Computed values

Crystal	Space group	Method	Remark	Compression modulus [GPa]
FeCo4Si3	Cmmm	PET-OMat-S (machine-learned potential)	-	199
Ti3Ni4Bi4	I-42m	SevenNet-0+D3(BJ) (machine-learned potential)	-	123
YCuBi2	P4/nmm	PBEsol	-	71
Zr6CuAs2	P-62m	PET-OMAD-S (machine-learned potential)	-	116
Hf5Mn4Ga	P4/mmm	PBEsol	-	160
Ca6SeS5	C2/m	PET-OMat-S (machine-learned potential)	-	52
trimanganese silicide (Mn3Si)	Pmmn	PBEsol	doubtful	179
Ca2BiS	R-3m	PBEsol	-	47
SnSi4CGe4	P1	PET-MAD-S 1.6 (machine-learned potential)	-	88
Li2MgZrSe4	P2/m	PBEsol	-	48
ordered AlAs0.25Sb0.75	P3m1	PBEsol	-	57
Hf3P	I-4	PBEsol	-	146
AgIn2SbTe2	Cmc2_1	PET-MAD-S 1.6+D3(BJ) (machine-learned potential)	-	35
MgTiPdIn	P4mm	PBEsol	-	83
ordered HgSe0.2Te0.8	I-4	PBEsol	-	44
Zr2TiGe2	P4/mbm	PBEsol	-	139